Computed values

According to PBEsol on HSE06 geometries, a Si-on-Hf substitution neighboring an Y-on-Hf substitution in polar orthorhombic HfO2 [No. 29] (charge 0, spin 1/2, about C1 symmetry, nucleus: Hf with 7 O at 2.03 to 2.37 Å, 2.05 Å from the atom with the most spin) (remark: a lower, rearranged state exists; the electron may be partly the host's own; the isotropic part lacks core polarization) has an A_iso(¹⁷⁷Hf) of -12.2 MHz and a ¹⁷⁷Hf dipolar HFC A_dip (A∥ = A_iso + 2A_dip) of -0.35 MHz.
According to PBEsol on HSE06 geometries, F on O's site next to N on O's site in HfSiO4 [I41/amd] (charge -1, spin 1/2, about Cs symmetry, nucleus: Hf with 1 N at 2.08 Å, 6 O at 2.11 to 2.32 Å and 1 F at 2.29 Å, 3.37 Å from the atom with the most spin) (remark: this charge is never the stable one; the isotropic part lacks core polarization) has an A_iso(¹⁷⁷Hf) of 31.2 MHz and a ¹⁷⁷Hf dipolar HFC A_dip (A∥ = A_iso + 2A_dip) of 1.77 MHz.
According to PBEsol on HSE06 geometries, Al on Zr's site next to interstitial H in HfZrO4 [Pc] (polar orthorhombic phase, Hf and Zr in alternate (001) planes, charge +1, spin 1/2, about C1 symmetry, nucleus: Hf with 7 O at 2.05 to 2.27 Å, 2.11 Å from the atom with the most spin) (remark: a lower, rearranged state exists; the isotropic part lacks core polarization) has an A_iso(¹⁷⁷Hf) of -10.8 MHz and a ¹⁷⁷Hf dipolar HFC A_dip (A∥ = A_iso + 2A_dip) of -0.16 MHz.